[PBE linear response, Monte Carlo] hcp Co (P63/mmc), transition: Curie: linear-response Curie temperature TC = 1513 K; vs observed: Curie temperature 1115 °C (approximate)
[PBE+U linear response, Monte Carlo] Sr2FeTiO6 (P4/mmm, No. 123), transition: Curie: linear-response Curie temperature TC = 353 K
[r2SCAN linear response, Monte Carlo] LiCoPdF6 (R3, No. 146), transition: Curie: linear-response Curie temperature TC = 435 K
[r2SCAN linear response, Monte Carlo] inverse spinel NiFe2O4 (Imma), transition: Curie: linear-response Curie temperature TC = 878 K; vs observed: NiFe2O4 (spinel, Fd-3m): Curie temperature 858 K (inverse spinel)
[PBE linear response, Monte Carlo] ferrite (Fe), transition: Curie: linear-response Curie temperature TC = 772 K; vs observed: Curie temperature 770 °C, or 1043 K (α (bcc))
[r2SCAN linear response, Monte Carlo] Sr2CrRuO6 (R-3), transition: Curie: linear-response Curie temperature TC = 568 K
[r2SCAN linear response, Monte Carlo] FeV2Se4 (I4_1md, No. 109), transition: Curie: linear-response Curie temperature TC = 292 K
[PBE linear response, Monte Carlo] ordered CoSe0.5S1.5 (Pm, No. 6), transition: Curie: linear-response Curie temperature TC = 358 K
[r2SCAN linear response, Monte Carlo] Mn2BiSb (P-3m1, No. 164), transition: Curie: linear-response Curie temperature TC = 678 K
[PBE+U linear response, Monte Carlo] MnFeGaO4 (Imma, No. 74), transition: Curie: linear-response Curie temperature TC = 519 K; vs observed: MnFeGaO4 (spinel, Fd-3m): Curie temperature 223 K
[PBE+U linear response, Monte Carlo] Ca2CoFeO6 (P2_1/c, No. 14), transition: Curie: linear-response Curie temperature TC = 278 K
[PBE linear response, Monte Carlo] Fe2Co2Ge (R-3m), transition: Curie: linear-response Curie temperature TC = 1226 K